With r²SCAN, we obtain for intermetallic Nb2PtGa3 (P6_3/mmc, No. 194) a volume per atom of 15.5 Å3/atom.
With HISS, we obtain for a (110) thin film of intermetallic BaCaZn (thickness ≈ 11 Å, La substituted for the outermost Ba) a density of states within about 0.2 eV of the Fermi energy of 0.826 states/eV per atom.
Calculations on NaBeP (sodium beryllium phosphide) (P6_3/mmc, No. 194) with PET-MAD-S 1.6 (machine-learned potential) yield a volume per atom of 17.0 Å3/atom.
Calculations on an Ag-on-Sn substitution (site 1 of 2) in ordered Ba0.5Sr0.5SnSe2 (P2/m, No. 10) (substitution level 1/8) with r²SCAN (remark: doubtful: the moment doesn't fit the electron count, so bands are partly filled on this k-mesh) yield a calculated maximum gap around the Fermi energy of 1.250 eV and a calculated highest occupied to lowest unoccupied eigenvalue gap of 0.000 eV.
Calculations on a (101) thin film of La3Ta2N6 (lanthanum tantalum nitride) (≈12-Å-thick layer) with HSE06 yield a density of states within about 0.2 eV of the Fermi energy of 0.118 states/eV per atom.
Calculations on In3GaPAs3 (P1) with r²SCAN yield an a-axis lattice constant of 4.203 angstrom, a unit-cell parameter b of 7.285 angstrom, a unit-cell parameter c of 7.286 angstrom, a density ρ of 5.286 g cm⁻³, an average nearest-neighbor distance ⟨dNN⟩ of 2.517 angstrom and an average distance from P to its 4 nearest neighbors of 2.535 angstrom.
Calculations on a neutral vacancy on the Ru sublattice in RuGaF6 (ruthenium gallium fluoride) (R-3, No. 148) (simulation box of 32 atoms) with HSE06 yield a calculated maximum gap around the Fermi energy of 2.492 eV, a calculated highest occupied to lowest unoccupied eigenvalue gap of 2.492 eV, a net spin magnetization integrated over the cell of 6 Bohr magnetons and a largest local magnetic moment (spin contribution) of 1.340 Bohr magnetons.
Calculations on LiCd2GaSe4 (lithium cadmium gallium selenide) (I-42m, No. 121) with GGA-PBEsol yield a density ρ of 4.996 g cm⁻³, an average nearest-neighbor distance ⟨dNN⟩ of 2.492 angstrom, an a-axis lattice constant of 5.987 angstrom, a unit-cell parameter c of 11.45 angstrom and an average distance from Se to its 4 nearest neighbors of 2.558 angstrom.
With HSE06, we obtain for the intermetallic Pd2Au6Al (100) surface (C2/m, No. 12) (14.1 Å thick film) an electron work function of 4.93 eV.
Calculations on an Ag-on-Sr substitution in orthorhombic SnSrO3 (Pnma, No. 62) (substitution level 1/8) with PBEsol+SOC yield a net spin magnetization integrated over the cell of 0.980 Bohr magnetons, a largest local magnetic moment (spin contribution) of 0.328 Bohr magnetons and a maximum absolute local orbital moment of 0.042 Bohr magnetons.
With r²SCAN, we obtain for the intermetallic Sr3Al2Sn4 (010) surface (C2/m, No. 12) (6.8 Å thick film) an electron work function of 3.29 eV.
With PET-MAD-S 1.6 (machine-learned potential), we obtain for Cd substituting for Zn (14-fold site) in NbCu2Zn3 (P4/mmm) (1 in 12) a substitution energy E_sub of 0.64 eV.
With r²SCAN, we obtain for a neutral Cu antisite on the Ca site (16-fold site) in intermetallic Ca3Pt7Cu2 (C2/m, No. 12) (simulation box of 36 atoms) a mean outward relaxation of the nearest neighbours around the defect of -0.040 angstrom and a max. displacement of host atoms of 0.207 angstrom.
Calculations on a (001) film of Ca3Mg2In2 (about 10 Å thick (on the ordered crystal's own axes), with Li for the outermost Ca) with HSE06 yield an electron work function of 3.41 eV.
Calculations on a neutral Ga antisite on the In site (site 1 of 4) in ordered In0.8Ga0.2As0.8Sb0.2 (Imm2, No. 44) (simulation box of 30 atoms) with PBE0 yield a calculated maximum gap around the Fermi energy of 0.669 eV and a calculated highest occupied to lowest unoccupied eigenvalue gap of 0.669 eV.
With LDA, we obtain for a neutral vacancy on the Hg sublattice (site 1 of 2) in HgZn2Te3 (mercury zinc telluride) (Cm, No. 8) (simulation box of 36 atoms) a calculated maximum gap around the Fermi energy of 0.432 eV and a calculated highest occupied to lowest unoccupied eigenvalue gap of 0.000 eV.
With HSE06+D3(BJ), we obtain for HfNbSn2S8 (hafnium niobium tin sulfide) (Pm, No. 6) (remark: doubtful: it includes the strain energy of another functional's geometry) a formation enthalpy of -1.01 eV atom⁻¹.
With GGA-PBEsol, we obtain for a Fe-on-Cu substitution in γ-CuTi (substitution level 1/16) a density of states within about 0.4 eV of the Fermi energy of 0.690 states/eV per atom, a spin polarization ratio near the Fermi energy of -3.09 %, a net spin magnetization integrated over the cell of 0.403 Bohr magnetons and a largest local magnetic moment (spin contribution) of 0.482 Bohr magnetons.
With GGA-PBEsol, we obtain for intermetallic Ba4PdRh7Cd4 (Cm, No. 8) a density of states within about 0.4 eV of the Fermi energy of 0.858 states/eV per atom, an ω_max(Γ) of the simulation cell of 227.8 cm-1 and a mixing enthalpy with respect to Pmmn BaPd2Cd and Pmmn BaRh2Cd of 8.608 meV/atom.
With r²SCAN, we obtain for Si substituting for Ga (4-fold site) in MgZnGa4O8 (C2/m) (1 in 8) a substitution energy E_sub of 0.08 eV.
Calculations on Ta2Ru3IrAl2 (P4mm) with r²SCAN yield a volume per atom of 14.6 Å3/atom.
Calculations on the (110) surface of Au5Cu (P4/mmm) (4.0 Å film) with PET-OMAD-S (machine-learned potential) yield a surface formation energy of 1.30 J/m^2.
With HSE06, we obtain for a neutral Pd vacancy (10-fold site) in Ca2Pd6Ge3 (P31m) (33-atom cell, from the pure elements) (remark: doubtful: it includes the strain energy of another functional's geometry) a ΔEf of 1.57 eV.
Calculations on the intermetallic V2CoPd (110) surface (P4/mmm, No. 123) (3.7 Å thick film) with r2SCAN+rVV10 yield an electron work function of 4.55 eV.
With GGA-PBEsol, we obtain for the (11-20) surface of In5N3P2 (R3m) (7.5 Å film) a surface formation energy of 0.68 J/m^2.
Calculations on a neutral interstitial H atom in BaCuSi (barium copper silicide) (P4/nmm, No. 129) (simulation box of 24 atoms) with HSEsol yield a density of states within about 0.4 eV of the Fermi energy of 0.424 states/eV per atom.
Calculations on a neutral S antisite on the Sn site in a sheet of NbSn2S6 (niobium tin sulfide) (pure-element reservoirs, 27-atom supercell) with HSE06 (remark: doubtful: it includes the strain energy of another functional's geometry) yield a ΔEf of 2.74 eV.
Calculations on an In-on-Si substitution (site 7 of 10) in SnGe3Si10 (R3m, No. 160) (substitution level 1/30) with GGA-PBEsol yield a density of states within about 0.4 eV of the Fermi energy of 0.110 states/eV per atom.
When CuCNS (β, R3m) is measured, the optical gap is 3.6 eV (p-type, absorption edge at 345 nm, diffuse reflectance). With GGA-PBEsol, we obtain for a Ge-on-N substitution in rhombohedral β-CuCNS (substitution level 1/13) a calculated maximum gap around the Fermi energy of 1.661 eV.
Calculations on Mg2ZnN2 (C2/m) with HSE06 yield a calculated band gap of 1.72 eV.
With r2SCAN-L, we obtain for Hf2PdNiSi2 (hafnium palladium nickel silicide) (R3m, No. 160) a mh* (harmonic average over directions) of 0.622 m_e.
With r2SCAN+D3(BJ), we obtain for Nb2PtS4Se2 (C2/m, No. 12) an average interlayer spacing of 5.956 angstrom.